Simulation summary

| crystal | system | theory | remark | result |
|---|---|---|---|---|
| freestanding (010)-oriented ZrO$_2$ thin film 4 cation layers thick, cut from the ferroelectric orthorhombic Pca2_1 phase | bulk P along [001], H$_2$O surface density of 2 per 27 Å² on each of the two faces | r²SCAN+rVV10 | not checked against measurements; it may have no barrier to the lower form; only metastable | energy with respect to the bulk monoclinic (P21/c) phase and isolated H$_2$O at 0 K -19.2 meV per cation; energy relative to the most stable structure found for this film 7 meV per cation |
| a free-standing (111) film of 5 cation layers cut from monoclinic (P21/c) Hf0.5Zr0.5O2 | Hf and Zr in alternate planes, with 2 H2O taken up on each face per 49 Å² cell | one-shot HSE06 on r²SCAN+rVV10 orbitals and geometries | not checked against measurements | energy with respect to the bulk monoclinic (P21/c) phase and isolated H$_2$O at 0 K 111.1 meV per cation |